At the optB88-vdW//rev-vdW-DF2 level, the reaction Ru(tmm)* → Ru(CH2C(CH)CH2)* + H* on Ru/Si-terminated CsCl-type RuSi(110) (tmm: trimethylenemethane) (remark: this method puts whole depositions too far uphill) shows a reaction energy E$_{rxn}$, non-interacting separate adsorbates of 0.36 eV.
At the rev-vdW-DF2//r2SCAN+rVV10 level, the reaction Hf(NMe2)4 → HfC8H24N4(H2)* (in which the surface's O-H bond parts, with what it took from the surface in brackets; Hf(NMe2)4 = tetrakis(dimethylamido)hafnium) at a full inhibitor layer of (dimethylamino)trimethylsilane (bound by SiMe3(NMe2) + H* → SiC3H9* + C2H7N; 2.7 per nm²) on native oxide of tungsten, modeled as amorphous WO$_{3}$ with 4.1 OH per nm² (1.46 nm² cell) (remark: not checked against measurements; one patch of a glass that a learned potential made) shows an energy of the adsorbed products relative to the separated reactants of 1.69 eV.
At the rev-vdW-DF2 level, the elementary step CH$_{3}$OH* + * → CH$_{3}$O* + H* on Ru(0001) (remark: not checked against measurements) shows a reaction energy E$_{rxn}$, non-interacting separate adsorbates of -0.69 eV.
At the rev-vdW-DF2 level, the reaction C2H6* → C2H5* + H* on Si-terminated MnP-type RhSi(011) (axes b < a < c) (remark: not checked against measurements) shows a reaction energy E$_{rxn}$, non-interacting separate adsorbates of -0.30 eV.
According to RPBE//rev-vdW-DF2, the reaction cyclo[CH2CHCHCHCH2CHCHCH]* + O* → cyclo[CCHCH2CHCHCHCH2CH]* + OH* on Rh(111) (remark: not checked against measurements) has a reaction energy E$_{rxn}$, non-interacting separate adsorbates of 0.41 eV.
According to r2SCAN+rVV10, the etch step (*N)SiF3 + H2O(g) → *NH + SiF3(OH)(g) (H2O breaking the last Si-N back bond; once the site has reacted with 2 HF; the site also has a dative bond to *NH2) on Si$_{3}$N$_{4}$ (amorphous, surface NH$_{2}$: 4.3 nm⁻², surface NH: 4.3 nm⁻²) (at the Si that starts bonded to F at 1.61, F at 1.61, F at 1.63, N at 1.73 and N at 2.15 Å, whose 1.73 Å bond breaks, 1.16 nm² cell) (remark: not checked against measurements; its edge-sharing tetrahedra may be unusually reactive; one patch of a glass that a learned potential made; one site of one small amorphous model; the surface is metastable, as it has a lower form) has a relative energy of the separated products (separated reactants = 0) of -0.15 eV, a reaction energy from separated reactants to adsorbed products of -0.82 eV and an E$_{des}$ of the gaseous product of 0.68 eV.
According to rev-vdW-DF2, the reaction Mo(OH)* + H* → Mo* + H2O* on Mo/N-terminated β-Mo2N(001) (remark: this method puts whole depositions too far uphill) has a reaction energy E$_{rxn}$, non-interacting separate adsorbates of 1.37 eV.
According to RPBE//r2SCAN+rVV10, the etch step (*Ge)2(*SiH)GeH + O(g) → (*Ge)2(*SiH)Ge• + OH(g) (O• taking H) on Si$_{0.5}$Ge$_{0.5}$(100)-(2×1):H (one H per dimer atom) (1.22 nm² cell) (remark: not checked against measurements; one random arrangement of the alloy; other bonds change too) has a relative energy of the separated products (separated reactants = 0) of -1.61 eV.
At the r2SCAN+rVV10//rev-vdW-DF2 level, the elementary step CH$_{3}$CCH* + * → CH$_{3}$CC* + H* on Ir(111) (remark: not checked against measurements) shows a reaction energy E$_{rxn}$, non-interacting separate adsorbates of 0.39 eV.
According to RPBE//rev-vdW-DF2, the splitting of surface-bound Al(CH$_{3}$CH(CH$_{2}$)CH$_{3}$)2(Me-amd) into the adsorbates Al(CH$_{3}$CH(CH$_{2}$)CH$_{3}$)2 and Me-amd on NiAl(110) terminated by a mixed Al–Ni layer (Me-amd: N,N'-dimethylacetamidinate) (remark: this method puts whole depositions too far uphill) has a reaction energy E$_{rxn}$, non-interacting separate adsorbates of -0.34 eV.
At the optB88-vdW//r2SCAN+rVV10 level, the reaction O-[C6H15Si]* + MoCl5 → O-MoCl4* + [C6H15Si]Cl at a full inhibitor layer of butyl(dimethylamino)dimethylsilane (bound by SiMe2(nBu)(NMe2) + H* → SiC6H15* + C2H7N; 2.1 per nm²) on amorphous SiO$_{2}$ with 4.1 OH/nm² (1.45 nm² cell) (remark: not checked against measurements; one patch of a glass that a learned potential made; the separated products may be too high; the slab has a lower form) shows an overall energy change of reaction from isolated reactants to isolated products of 0.61 eV.
According to rev-vdW-DF2, the surface reaction C$_{2}$H$_{5}$_ads → C$_{2}$H$_{4}$_ads + H_ads on Al$_{3}$Sc(111), Al/Sc termination (remark: not checked against measurements) has a reaction energy E$_{rxn}$, non-interacting separate adsorbates of 0.00 eV.
At the r2SCAN+rVV10 level, the reaction [C5H7O2]* + Ru(EtCp)2 → EtCp* + [C5H7O2]Ru(EtCp)* (Ru(EtCp)2 = bis(ethylcyclopentadienyl)ruthenium) at a full inhibitor layer of acetylacetone (enol) (bound by Hacac + OH* → C5H7O2* + H2O; 3.1 per nm²) on amorphous Ta$_{2}$O$_{5}$ with 4.7 OH/nm² (1.27 nm² cell) (remark: not checked against measurements; one patch of a glass that a learned potential made; the slab has a lower form) shows an energy of the adsorbed products relative to the separated reactants of 2.46 eV.
At the rev-vdW-DF2 level, the reaction between surface-bound Ta(CH$_{3}$)$_{2}$NCl$_{2}$ and one hydrogen adatom to give Ta(CH$_{3}$)NCl$_{2}$ and CH$_{4}$, both adsorbed, on the N-terminated (10$\bar{1}$1) face of epsilon-phase TaN (remark: this method puts whole depositions too far uphill) shows a reaction energy E$_{rxn}$, non-interacting separate adsorbates of -0.18 eV.
According to rev-vdW-DF2, the reaction NO* → N* + O* on Mo(110) (remark: not checked against measurements) has a reaction energy E$_{rxn}$, non-interacting separate adsorbates of -3.16 eV.
According to RPBE//rev-vdW-DF2, the reaction Zn(C2H5)(dmap)* → Zn(dmap)* + C2H5* on Cu(111) (dmap: 1-dimethylamino-2-propoxide) (remark: this method puts whole depositions too far uphill) has a reaction energy E$_{rxn}$, non-interacting separate adsorbates of 0.08 eV.
According to optB88-vdW//rev-vdW-DF2, the reaction TiI4* + Si* → TiI3* + SiI* on Si/Ti-terminated C54-TiSi2(131) (axes a < b < c) (remark: this method puts whole depositions too far uphill; the surface itself rearranges) has a reaction energy E$_{rxn}$, non-interacting separate adsorbates of 0.51 eV.
At the r2SCAN+rVV10//rev-vdW-DF2 level, the surface reaction CH$_{3}$CH$_{2}$CH$_{3}$_ads → CH$_{3}$CHCH$_{3}$_ads + H_ads on TiN(100), N/Ti termination (remark: not checked against measurements) shows a reaction energy E$_{rxn}$, non-interacting separate adsorbates of 0.82 eV.
According to rev-vdW-DF2, the dissociation of CH$_{2}$C* into CHC* and H* on the Si-terminated HfSi(210) surface (lattice parameters b < c < a) (remark: not checked against measurements) has a reaction energy E$_{rxn}$, non-interacting separate adsorbates of 0.57 eV.
At the rev-vdW-DF2 level, the elementary step CH$_{3}$C(O)CHC(CH$_{2}$)O* + * → CH$_{2}$C(O)CHC(CH$_{2}$)O* + H* on Ni(111) (remark: not checked against measurements) shows a reaction energy E$_{rxn}$, non-interacting separate adsorbates of -0.03 eV.
According to rev-vdW-DF2, the elementary step MoF$_{5}$(ads) + H(ads) → MoF$_{4}$(ads) + HF(ads) on the Si-terminated (110) surface of Mo$_{3}$Si (remark: this method puts whole depositions too far uphill; a bond is so stretched that an adsorbate may be little more than its pieces) has a reaction energy E$_{rxn}$, non-interacting separate adsorbates of 0.32 eV.
At the r2SCAN+rVV10//rev-vdW-DF2 level, the reaction Co(CH2CHCH2)(CO)* → Co(CH2CHCH2)* + CO* on Co/Si-terminated CoSi(100) (remark: this method puts whole depositions too far uphill; the slab's lower magnetic state isn't used) shows a reaction energy E$_{rxn}$, non-interacting separate adsorbates of -0.20 eV.
At the r2SCAN on r2SCAN+rVV10 geometries level, the reaction Zr-O + H2 → Zr-H + H-O of one molecule with one Zr-O bond in ZrO$_{2}$ glass (at one 2.02 Å bond picked as typical, with the attacked Zr bonded to 7 O, and the leaving O to 3 Zr at angles of 107° and 145° to the bond) (remark: the same calculation in r2SCAN+rVV10 missed its lab check on reaction energies; a learned potential made the glass; other bonds change too; the search is unsure in glasses with a metal; the attacked bond doesn't fully break) shows a ΔE$_{r}$ with respect to the isolated gas molecule and the empty glass host (exothermic if < 0) of 1.38 eV.
According to HSE06-D3(BJ)//r2SCAN+rVV10, the reaction MoO2Cl2 → MoO2Cl* + Cl* on amorphous HfO2 with 6.7 OH per nm² (1.19 nm² cell) (remark: not checked against measurements; one patch of a glass that a learned potential made; other bonds change too) has an energy of the adsorbed products relative to the separated reactants of -1.98 eV.